First-principles data

EuLaZn5Sn (space group Cmcm) by PBE+U → formation enthalpy -0.4 eV per atom
Li2TiMoO6 (space group R3) by DFT (PBEsol) (remark: doubtful: it includes the strain energy of another functional's geometry) → formation enthalpy -2.4 eV per atom
Ga3Te4 (space group Fd-3m) by r2SCAN+D4 (remark: doubtful: it includes the strain energy of another functional's geometry) → formation enthalpy -0.2 eV per atom
La2CuGa (space group P4/mmm) by MACE-MPA-0 (machine-learned potential) → formation enthalpy -0.4 eV per atom
In8Te2Se5S (space group Pm) by MACE-MPA-0+D3(BJ) (machine-learned potential) → formation enthalpy -0.4 eV per atom
PtNi3Si4 (space group P4mm) by DFT (PBE) → formation enthalpy -0.5 eV per atom
TiWSi4 (space group F222) by DFT (r2SCAN) (remark: doubtful: it includes the strain energy of another functional's geometry) → formation enthalpy -0.4 eV per atom
ordered GaSb0.75As0.25 (space group P-43m) by DFT (PBEsol) → formation enthalpy -0.1 eV per atom
ordered InSe0.75S0.25 (space group P-6m2) by PET-OMAD-S+D3(BJ) (machine-learned potential) → formation enthalpy -0.5 eV per atom
L12 Ni3Fe by DFT-LDA (remark: doubtful: it includes the strain energy of another functional's geometry) → formation enthalpy 0.0 eV per atom
Zr3NbC4 (space group Pm-3m) by DFT (r2SCAN) → formation enthalpy -1.0 eV per atom
Hf3Zr2CN4 (space group R3m) by DFT (PBEsol) → formation enthalpy -1.8 eV per atom
CaTiB4C4 (space group P4/m) by DFT (PBEsol) → formation enthalpy -0.2 eV per atom
V4Al13Ge4 (space group F-43m) by DFT (PBE) → formation enthalpy -0.2 eV per atom
Lu2Mn2BiO7 (space group Cmc21) by PBE+U → formation enthalpy -2.7 eV per atom
Zn4Se3Te (space group Cm) by SCAN (remark: doubtful: it includes the strain energy of another functional's geometry) → formation enthalpy -0.7 eV per atom
K2OsCl4Br2 (space group Imm2) by DFT (PBEsol) → formation enthalpy -1.1 eV per atom
Mo3ReS8 (space group Pmm2) by PBE+D3(BJ) → formation enthalpy -0.9 eV per atom
W3MoSe4Te4 (space group P3m1) by rev-vdW-DF2 → formation enthalpy -0.3 eV per atom
Ba3ZrHf2O9 (space group Cmmm) by DFT (r2SCAN) (remark: doubtful: it includes the strain energy of another functional's geometry) → formation enthalpy -3.6 eV per atom
InGaScAs3 (space group I4mm) by MACE-MPA-0 (machine-learned potential) → formation enthalpy -0.4 eV per atom
Pb3SnSeTe3 (space group P4/mmm) by DFT-LDA → formation enthalpy -0.4 eV per atom
ZrTi7N4 (space group Amm2) by DFT (PBEsol) (remark: doubtful: it includes the strain energy of another functional's geometry) → formation enthalpy -1.4 eV per atom
PbB2GeO6 (space group R-3) by DFT-LDA (remark: doubtful: it includes the strain energy of another functional's geometry) → formation enthalpy -2.3 eV per atom